CsKSe (P42/mmc) by DFT-r2SCAN -> elastic stiffness constant C13 9.89 GPa, elastic stiffness constant C33 25.26 GPa, elastic stiffness constant C44 2.64 GPa, Poisson's ratio ν_H in the Hill approximation 0.364, aggregate compressional wave velocity V_P 2.601 km/s, polycrystalline transverse sound velocity 1.202 km/s
YRbSTe (R3m) by DFT-PBEsol -> elastic stiffness constant C13 22.23 GPa, elastic stiffness constant C33 65.89 GPa, elastic stiffness constant C44 23.59 GPa, Poisson's ratio ν_H in the Hill approximation 0.246, aggregate compressional wave velocity V_P 3.884 km/s, polycrystalline transverse sound velocity 2.253 km/s
CsSrAs (P4/nmm) by DFT-PBEsol -> elastic stiffness constant C13 13.28 GPa, elastic stiffness constant C33 33.13 GPa, elastic stiffness constant C44 4.30 GPa, Poisson's ratio ν_H in the Hill approximation 0.307, aggregate compressional wave velocity V_P 2.708 km/s, polycrystalline transverse sound velocity 1.430 km/s
CdBe5S4Te2 (P3m1) by DFT-PBEsol -> elastic stiffness constant C13 36.32 GPa, elastic stiffness constant C33 172.5 GPa, elastic stiffness constant C44 33.37 GPa, Poisson's ratio ν_H in the Hill approximation 0.262, aggregate compressional wave velocity V_P 5.577 km/s, polycrystalline transverse sound velocity 3.169 km/s